Calculated properties

compound & case & functional & remark & ²H quadrupole coupling C_Q (eQV_zz/h) [MHz] & η (EFG) \\
\hline
amorphous InGaZnO4 of low density (4.75 g/cm³) & H atom (neighbours Ga at 1.64 Å (which has 3 O), In at 2.11 Å (4 O); nearest O at 2.66 and 2.85 Å) at an O vacancy holding two H (charge +2; as one H on metal and a hydroxyl; the missing O was bonded to 1 In, 1 Ga and 1 Zn; nearest metals Ga at 1.8 Å, In at 2.1 Å, Zn at 2.6 Å, Ga at 3.1 Å and Zn at 3.8 Å) & HSE06 on r2SCAN geometries & such values missed their lab check, which had only other elements; a learned potential made the glass & 0.069 & 0.13 \\